First-principles data

solid In(tBu)3, molecular crystal, space group P21/c, 4 formula units per primitive cell by rev-vdW-DF2 => ⟨In–C⟩ 2.258 angstrom, min. intermol. H-H dist. 2.18 angstrom, minimum intermolecular C–H distance 2.81 angstrom, min. intermol. C-C dist. 3.55 angstrom, minimum intermolecular In–C distance 3.30 angstrom